Calculated properties

Crystal; Space group; Case; Theory; Result
ordered Mg₀.₄Zn₀.₆S₀.₈Se₀.₂; R3m, no. 160; -; PBEsol; "ρ_calc 3.550 g/cc; average nearest-neighbor distance 2.368 Å; unit cell dimension a 3.905 Å; unit cell dimension c 48.02 Å; ⟨d_NN⟩ (Mg site, 4-fold coordination) 2.423 Å"
ordered HfSn₀.₅Ge₀.₅O₄; Cmmm, no. 65; (010) biaxial strain, ε = -0.75%; r2SCAN; hole effective mass (harmonic mean over directions) 1.732 m_e